First-principles data

## gaseous W(vinyl)F5, name: pentafluoro(vinyl)tungsten
binary-encounter-Bethe (BEB) theory on G0W0 levels//ωB97X-D3(BJ) results
remark: not checked against measurements
peak electron-impact TICS: 14.6 Å²
peak position of the electron-impact ionization cross section: 102 eV

## gaseous MoO2I, name: iododioxomolybdenum
binary-encounter-Bethe (BEB) theory on G0W0 levels//ωB97X-D3(BJ) results
remark: not checked against measurements
peak electron-impact TICS: 12.5 Å²
peak position of the electron-impact ionization cross section: 73 eV

## gaseous SeH(NEt2), name: (diethylamido)hydridoselenium
binary-encounter-Bethe (BEB) theory on G0W0 levels//ωB97X-D3(BJ) results
remark: this method missed its lab check
peak electron-impact TICS: 19.2 Å²

## gaseous Mg(NEtMe)2, name: bis(ethylmethylamido)magnesium
binary-encounter-Bethe (BEB) theory on G0W0 levels//ωB97X-D3(BJ) results
remark: this method missed its lab check
peak electron-impact TICS: 26.6 Å²

## gaseous P(SiH3)2, name: bis(silyl)phosphorus
binary-encounter-Bethe (BEB) theory on Hartree-Fock orbitals with an ωB97M-V threshold results
remark: this method missed its lab check
peak electron-impact TICS: 12.7 Å²

## gaseous SiF3(NEt2), name: (diethylamino)trifluorosilane
binary-encounter-Bethe (BEB) theory on G0W0 levels//ωB97X-D3(BJ) results
remark: this method missed its lab check
peak electron-impact TICS: 18.7 Å²

## gaseous Ru(OMe)2, name: dimethoxoruthenium
binary-encounter-Bethe (BEB) theory on G0W0 levels//ωB97X-D3(BJ) results
remark: not checked against measurements
peak electron-impact TICS: 16.4 Å²
peak position of the electron-impact ionization cross section: 80 eV

## gaseous Mn(iPr-amd)2, name: bis(N,N'-diisopropylacetamidinato)manganese
binary-encounter-Bethe (BEB) theory on G0W0 levels//ωB97X-D3(BJ) results
remark: not checked against measurements
peak electron-impact TICS: 60.1 Å²
peak position of the electron-impact ionization cross section: 74 eV

## gaseous Mo(NtBu)2(NH2)2, name: diamidobis(tert-butylimido)molybdenum
binary-encounter-Bethe (BEB) theory on G0W0 levels//ωB97X-D3(BJ) results
remark: not checked against measurements
peak electron-impact TICS: 40.1 Å²
peak position of the electron-impact ionization cross section: 72 eV

## gaseous BeMe2, name: dimethylberyllium
binary-encounter-Bethe (BEB) theory on Hartree-Fock orbitals with an ωB97M-V threshold results
remark: this method missed its lab check
peak electron-impact TICS: 8.08 Å²

## gaseous Ti(OEt), name: ethoxotitanium
binary-encounter-Bethe (BEB) theory on G0W0 levels//ωB97X-D3(BJ) results
remark: not checked against measurements; a ground state's spin is unsure
peak electron-impact TICS: 13.3 Å²
peak position of the electron-impact ionization cross section: 72 eV

## gaseous SnMe3(acac), name: (acetylacetonato)trimethyltin
binary-encounter-Bethe (BEB) theory on Hartree-Fock orbitals with an ωB97M-V threshold results
remark: this method missed its lab check
peak electron-impact TICS: 26.3 Å²